Computed values

- clean molybdenum (110) surface, MoCl5 adsorbed on a full inhibitor layer of trimethylamine (bound by NMe3 → C3H8N* + ½ H2; 3.3 per nm²), less one molecule per cell,, 1.54 nm² cell: r²SCAN+rVV10 d(Cl_ads–Mo_surf), shortest 2.48 Å, shortest Mo–Mo distance between the molecule and the surface 2.54 Å, h(Mo) of the precursor above the uppermost heavy atom of the unperturbed layer -1.1 Å, q_Bader of the adsorbed molecule -2.09 e